Computed values

compound & symmetry & system & method & electron affinity (EA) [eV] \\
\hline
LaTl5Te4 & C2/m & (110) surface, 8.9 Å film & DFT-LDA & 3.62 \\